Calculated properties

ordered BeGa0.5Al1.5O4 (P2_1/c); r2SCAN; cell volume per atom 8.3 Å^3/atom
Li3CuAl2O4F2 (P-3m1); r2SCAN; magnetization M 0.00 μB per atom
Sc2Hf2ZrN5 (I4/mmm); r2SCAN; magnetization M 0.00 μB per atom
Cs2ThCl4F2 (C2/m); r²SCAN+rVV10; mass per unit volume 4.20 g/cm³; energy above the lowest-energy combination of other phases 62 meV per atom; cohesive energy 4.62 eV per atom